Simulation summary

Formula & System & Theory & Remark & Result \\
\hline
Cu-doped Rh(110) (one substitutional dopant, site 4.0 Å below the surface) & - & r2SCAN+rVV10 on rescaled rev-vdW-DF2 geometries & the same calculation in rev-vdW-DF2 missed its lab check on pure metals & substitution energy (Cu taken from solid Cu, Rh returned to solid Rh) 0.26 eV; segregation energy (from the like site 5.2 Å deep, negative if this site is favored) 0.00 eV \\
Si-terminated NbSi$_{2}$(10$\bar{1}$2) surface with one Si atom at 0.4 Å depth replaced by Br & Br moves off-site on relaxation & RPBE on rescaled rev-vdW-DF2 geometries & the same calculation in rev-vdW-DF2 missed its lab check on pure metals & substitution energy (Br taken from gaseous HBr minus ½ H2, Si returned to solid Si) -0.76 eV; segregation energy (from the like site 4.1 Å deep, negative if this site is favored) -4.25 eV \\
one ruthenium atom incorporated on the nickel sublattice of NiSi at 0.5 Å below the Ni/Si-terminated (111) face & axis convention b < a < c & rev-vdW-DF2 & this method missed its lab check on pure metals & substitution energy (Ru taken from solid Ru, Ni returned to ferromagnetic solid Ni) 0.40 eV; segregation energy (from the like site 4.0 Å deep, negative if this site is favored) 0.28 eV \\
one copper atom incorporated on the cobalt sublattice of CoSi at 0.9 Å below the Co/Si-terminated (100) face & - & BEEF-vdW on rescaled rev-vdW-DF2 geometries & the same calculation in rev-vdW-DF2 missed its lab check on pure metals; the clean slab may be magnetic & substitution energy (Cu taken from solid Cu, Co returned to ferromagnetic solid Co) 0.91 eV \\
one tantalum atom incorporated in delta-phase Ni$_{2}$Si at the silicon lattice site 3.1 Å below the (100) surface terminated by nickel & axis convention b < a < c & rev-vdW-DF2 & this method missed its lab check on pure metals; the clean slab may be magnetic & substitution energy (Ta taken from solid Ta, Si returned to solid Si) 1.56 eV \\
Al-terminated Al$_{3}$Ta(110) surface with one Al atom at 4.0 Å depth replaced by Hf & - & r2SCAN+rVV10 on rescaled rev-vdW-DF2 geometries & the same calculation in rev-vdW-DF2 missed its lab check on pure metals & substitution energy (Hf taken from solid Hf, Al returned to solid Al) 0.77 eV \\
substitutional S at the Ti site 4.7 Å below the Si-terminated C54-TiSi$_{2}$(111) surface & unit cell with a < b < c, S leaves the site during geometry optimization & rev-vdW-DF2 & this method missed its lab check on pure metals; the clean surface is partly reconstructed & substitution energy (S taken from gaseous H2S minus H2, Ti returned to solid Ti) 3.63 eV \\
C in place of one Ir atom 2.2 Å below the Ir(111) surface & C relaxes off the site & r2SCAN+rVV10 on rescaled rev-vdW-DF2 geometries & the same calculation in rev-vdW-DF2 missed its lab check on pure metals & substitution energy (C taken from gaseous CH4 minus 2 H2, Ir returned to solid Ir) 3.71 eV; segregation energy (from the like site 4.4 Å deep, negative if this site is favored) -1.11 eV \\
As in place of one Si atom in the top plane of the Mo/Si-terminated tetragonal MoSi2(110) surface & - & r2SCAN+rVV10 on rescaled rev-vdW-DF2 geometries & the same calculation in rev-vdW-DF2 missed its lab check on pure metals & substitution energy (As taken from gaseous AsH3 minus 3/2 H2, Si returned to solid Si) -0.46 eV; segregation energy (from the like site 4.5 Å deep, negative if this site is favored) -0.66 eV \\
one In atom in W(110) (substitutional site, top surface layer) & - & BEEF-vdW on rescaled rev-vdW-DF2 geometries & the same calculation in rev-vdW-DF2 missed its lab check on pure metals & substitution energy (In taken from gaseous InH3 minus 3/2 H2, W returned to solid W) -2.80 eV; segregation energy (from the like site 4.4 Å deep, negative if this site is favored) -2.84 eV \\
Ru-doped Cu(111) (one substitutional dopant, site 2.1 Å below the surface) & - & RPBE on rescaled rev-vdW-DF2 geometries & the same calculation in rev-vdW-DF2 missed its lab check on pure metals & substitution energy (Ru taken from solid Ru, Cu returned to solid Cu) 1.08 eV; segregation energy (from the like site 4.1 Å deep, negative if this site is favored) 0.16 eV \\
F in place of one Ru atom 0.7 Å below the Ru(10-10) surface & F relaxes off the site & r2SCAN+rVV10 on rescaled rev-vdW-DF2 geometries & the same calculation in rev-vdW-DF2 missed its lab check on pure metals; metastable, as the impurity lies lower away from the site & substitution energy (F taken from gaseous HF minus ½ H2, Ru returned to solid Ru) 0.93 eV; segregation energy (from the like site 4.6 Å deep, negative if this site is favored) -3.45 eV \\
Al in place of one Ir atom 0.3 Å below the Al/Ir-terminated IrAl(110) surface & - & BEEF-vdW on rescaled rev-vdW-DF2 geometries & the same calculation in rev-vdW-DF2 missed its lab check on pure metals & substitution energy (Al taken from solid Al, Ir returned to solid Ir) 0.39 eV; segregation energy (from the like site 4.4 Å deep, negative if this site is favored) -1.51 eV \\
Ti substituted at the Ta position in non-crystalline Ta$_{50}$Si$_{20}$N$_{30}$ & averaged over the different sites & r2SCAN & not checked against measurements; a learned potential made the glass & substitution energy (against bulk Ti and bulk Ta) -0.78 eV \\
In substituting for one Co atom at a depth of 2.1 Å in Al/Co-terminated CoAl(110) & - & rev-vdW-DF2 & this method missed its lab check on pure metals; metastable, as a structure with a displaced host atom lies over 1 eV lower & substitution energy (In taken from gaseous InH3 minus 3/2 H2, Co returned to ferromagnetic solid Co) 0.40 eV; segregation energy (from the like site 4.1 Å deep, negative if this site is favored) -1.10 eV \\
F substituting for one Sc atom at a depth of 0.2 Å in Al/Sc-terminated Al$_{3}$Sc(111) & F moves off-site on relaxation & BEEF-vdW on rescaled rev-vdW-DF2 geometries & the same calculation in rev-vdW-DF2 missed its lab check on pure metals & substitution energy (F taken from gaseous HF minus ½ H2, Sc returned to solid Sc) 0.53 eV; segregation energy (from the like site 4.9 Å deep, negative if this site is favored) -1.95 eV \\
Sb in place of one Si atom 1.9 Å below the Si-terminated TaSi2(10-12) surface & - & r2SCAN+rVV10 on rescaled rev-vdW-DF2 geometries & the same calculation in rev-vdW-DF2 missed its lab check on pure metals & substitution energy (Sb taken from gaseous SbH3 minus 3/2 H2, Si returned to solid Si) 0.24 eV; segregation energy (from the like site 4.2 Å deep, negative if this site is favored) -0.11 eV \\
Ga in place of one W atom 3.1 Å below the Si-terminated tetragonal WSi2(112) surface & - & r2SCAN+rVV10 on rescaled rev-vdW-DF2 geometries & the same calculation in rev-vdW-DF2 missed its lab check on pure metals & substitution energy (Ga taken from gaseous GaH3 minus 3/2 H2, W returned to solid W) 1.47 eV; segregation energy (from the like site 5.1 Å deep, negative if this site is favored) -0.48 eV \\
Al-terminated γ-TiAl(110) with one Ti atom replaced by Sb at a depth of 4.2 Å & Miller indices in the 4-atom cell setting & rev-vdW-DF2 & this method missed its lab check on pure metals & substitution energy (Sb taken from gaseous SbH3 minus 3/2 H2, Ti returned to solid Ti) -0.47 eV \\
B on W's site in amorphous WN & mean over sites & r2SCAN & not checked against measurements; a learned potential made the glass & substitution energy (against bulk B and bulk W) 0.32 eV \\
substitutional copper impurity on a host site 0.7 Å below the stepped (321) face of molybdenum & - & r2SCAN+rVV10 on rescaled rev-vdW-DF2 geometries & the same calculation in rev-vdW-DF2 missed its lab check on pure metals & substitution energy (Cu taken from solid Cu, Mo returned to solid Mo) 0.33 eV; segregation energy (from the like site 4.0 Å deep, negative if this site is favored) -0.85 eV \\
one arsenic atom incorporated on the cobalt sublattice of CoSi$_{2}$ at 1.9 Å below the Co/Si-terminated (110) face & - & rev-vdW-DF2 & this method missed its lab check on pure metals; metastable, as a structure with a displaced host atom lies lower & substitution energy (As taken from gaseous AsH3 minus 3/2 H2, Co returned to ferromagnetic solid Co) 1.36 eV; segregation energy (from the like site 3.8 Å deep, negative if this site is favored) -0.22 eV \\
Si_Ta defect at a depth of 0.6 Å in N-terminated ε-TaN(10$\bar{1}$1) & - & r2SCAN+rVV10 on rescaled rev-vdW-DF2 geometries & the same calculation in rev-vdW-DF2 missed its lab check on pure metals & substitution energy (Si taken from solid Si, Ta returned to solid Ta) 1.48 eV \\
Ru in place of one Rh atom 0.8 Å below the Si-terminated MnP-type RhSi(011) surface & axes b < a < c & BEEF-vdW on rescaled rev-vdW-DF2 geometries & the same calculation in rev-vdW-DF2 missed its lab check on pure metals & substitution energy (Ru taken from solid Ru, Rh returned to solid Rh) 0.73 eV; segregation energy (from the like site 3.3 Å deep, negative if this site is favored) 0.20 eV \\